Within r2SCAN, CrIr₄CuGa₂ (space group #123) is found to have a magnitude of C_Q(Ir) of 103 MHz and a highest NQR transition frequency for Ir of 56.1 MHz.

Mg₂Ir₂Si (space group #15) was studied in r2SCAN, where its V_zz(Ir) equals -35.6 ×10²¹ V/m² and its η_Q(Ir) equals 0.27.